First-principles data

We ran DFT (r2SCAN) on Ca2AlSi3 (No. 44) and found that its net magnetic moment is 0.0 μB per atom. We ran r2SCAN, with independent particles on TaCrB4 (No. 191) and found that its film's extinction coefficient k at 365 nm is 2.50 and its film's refractive index n at 365 nm is 2.45. We ran DFT (r2SCAN) on the (112) surface of Cu5Zn2Ge (I4/mmm) and found that its surface energy is 1.3 J/m². When chlorine (No. 64) is calculated with a calculation of effective masses (r2SCAN on HSE06's structure, without spin-orbit coupling), the distance from the electrons' edge to the other spin's is 0.00 eV, the electrons' distance to the next band at their edge is 0.61 eV, the holes' least distance to the next band, among the states near their edge is 0.00 eV, the hole mass in the lightest direction is 3.15 mₑ, the hole mass in the heaviest direction is 46.92 mₑ and the distance from the holes' edge to the other spin's is 0.00 eV. When rock-salt CaO (Fm-3m) is calculated with PBEsol, with the gap widened to HSE06's, the electronic permittivity with the gap widened to HSE06's is 3.4 and the static permittivity with the gap widened to HSE06's is 15.9. When Ag2GeTe2Se (No. 36) is calculated with hybrid DFT (HSE06), the calculated least direct gap is 0.69 eV and the calculated band gap with spin-orbit coupling is 0.50 eV. When Pd2OCl2 (I41/amd) is calculated with hybrid DFT (HSE06), the formation energy is -0.6 eV per atom. We ran r2SCAN+D4 on La2Ga2Se (R-3m) and found that its bulk modulus is 70 GPa.